crystal & symmetry & functional & remark & E$_{mix}$ (ref. Cu$_{2}$HgSnSe$_{4}$ and Cu$_{2}$HgSnS$_{4}$, both I$\bar{4}$2m) [meV per atom] \\
\hline
monoclinic Cu2HgSnSeS3 & Cm & AM05 & doubtful: it includes the strain energy of another functional's geometry & 2.583 \\
Cu$_{2}$HgSnSe$_{2}$S$_{2}$ & Fmm2, #42 & BEEF-vdW & doubtful: it includes the strain energy of another functional's geometry & 6.130 \\
Cu$_{2}$HgSnSe$_{3}$S & Cm, #8 & DFT (LDA) & doubtful: it includes the strain energy of another functional's geometry & 1.811 \\